According to ωB97M-V//r²SCAN+rVV10, TiCl4 adsorbed on AlN(0001), with OH on three in four of the top Al atoms and H2O on the rest (coverage 1.00 per nm², intact) (remark: not checked against measurements; the slab has an unscreened polarization field; the surface is metastable, as it has a lower form; a bond of the surface opens) has an adsorption energy (negative if bound) of -0.47 eV.
According to RPBE//rev-vdW-DF2, CH3CH(CH3)NCHCH3 adsorbed on Ni/Si-terminated NiSi(111) (remark: the same calculation in rev-vdW-DF2 missed its lab check) has an adsorption energy (negative if bound) of -0.74 eV and a formation energy (against CH4(g), NH3(g) and H2(g)) of 4.49 eV.
At the ωB97M-V//r²SCAN+rVV10 level, aniline adsorbed on diamond(100)-(2×1), with one H on each dimer atom (coverage 0.99 per nm², intact) (remark: not checked against measurements) shows an adsorption energy (negative if bound) of -0.60 eV.
At the r²SCAN+rVV10 level, NbCl$_{5}$/W(110), clean surface (coverage 0.88 per nm², intact) (remark: this method missed its lab check; at best metastable, as a reacted form is lower in r2SCAN+rVV10) shows an adsorption energy (negative if bound) of -4.89 eV.
According to rev-vdW-DF2//r²SCAN+rVV10, AlMe3 adsorbed on Ge(100)-(2×1), with one OH and one H on each dimer, and every OH on the same side of the row (coverage 0.78 per nm², intact) (remark: not checked against measurements; counts from the monomer, though the vapour can be largely dimers; at best metastable, as a reacted form is lower in r2SCAN+rVV10) has an adsorption energy (negative if bound) of -1.36 eV.
At the r²SCAN+rVV10 level, HF on alpha-cristobalite SiO$_{2}$(101) bearing 4.9 surface F per nm² (coverage 0.61 per nm², intact) (remark: not checked against measurements) shows an adsorption energy (negative if bound) of -0.27 eV.
According to ωB97M-V//r²SCAN+rVV10, C2H4 adsorbed on fluorinated β-Ga2O3(010), with 2.9 terminal F and 8.7 bridging F per nm² (coverage 0.73 per nm², intact) (remark: not checked against measurements; the surface is metastable, as it has a lower form; a bond of the surface opens) has an adsorption energy (negative if bound) of -0.78 eV.
According to ωB97M-V//r²SCAN+rVV10, SiCl4 adsorbed on hydroxylated MgO(111), with 13.1 bridging OH per nm² (coverage 1.09 per nm², intact) (remark: not checked against measurements; a bond of the surface opens) has an adsorption energy (negative if bound) of -0.67 eV.